[DFT (r2SCAN)] monoclinic Ga4Ru2Zr3 [C2/m]: ρλ along the worst axis = 26.1 ×10⁻¹⁶ Ω m²
[hybrid DFT (HSE06)] orthorhombic Cs2LiSb2Sc [Ibam]: calculated minimum direct band gap = 1.61 eV, calculated band gap with SOC = 1.52 eV, calculated E_g^dir (with SOC) = 1.59 eV